We ran PET-OMat-S (machine-learned potential) on Cu3 S2 Sb1 Te2 [P1] and found that its Cu<sub>3</sub>SbS<sub>4</sub>–Cu<sub>3</sub>SbTe<sub>4</sub> mixing energy (I-42m endmembers as reference) is 13.56 meV/atom.